First-principles data

Y₅La₃O₁₂ [Pm, #6] by hybrid DFT (HSE06) → mean distance from Y to its 7 nearest neighbours 2.395 Å, mean distance from La to its 7 nearest neighbours 2.495 Å